First-principles data

compound & symmetry & functional & calculated layer band gap [eV] \\
\hline
NbO3Tl & #148 & HSE & 4.45 \\
FeMn3O8 & #166 & HSE & 2.91 \\